Simulation summary

- KLi4Ag3Cl12 in Im-3: r2SCAN calculated energy gap Eg in the insulating spin channel 1.36 eV
- Sc3I7Br in P3m1: r2SCAN+rVV10 calculated energy gap Eg in the insulating spin channel 2.31 eV
- La5S8 in I-4: r2SCAN+rVV10 calculated energy gap Eg in the insulating spin channel 2.27 eV
- UPu2S5 in Pnma: r2SCAN calculated energy gap Eg in the insulating spin channel 2.10 eV
- Ce2MnScS6 in R3: r2SCAN calculated energy gap Eg in the insulating spin channel 1.89 eV
- NaZnBe2F8 in C2/m: r2SCAN calculated energy gap Eg in the insulating spin channel 8.02 eV
- CoCrRuO6 in P4_2nm: r2SCAN+U calculated energy gap Eg in the insulating spin channel 0.21 eV
- BaGdO3 in Imma: r2SCAN calculated energy gap Eg in the insulating spin channel 5.02 eV
- CsMnP2S7 in C2: r2SCAN+rVV10 calculated energy gap Eg in the insulating spin channel 2.11 eV
- RbMnFe2Cl8 in C2/m: r2SCAN+U+rVV10 calculated energy gap Eg in the insulating spin channel 4.82 eV
- lacunar spinel GaV4Se8 in F-43m: r2SCAN calculated energy gap Eg in the insulating spin channel 1.05 eV
- Cu2AsF6 in C2/c: r2SCAN+rVV10 calculated energy gap Eg in the insulating spin channel 3.17 eV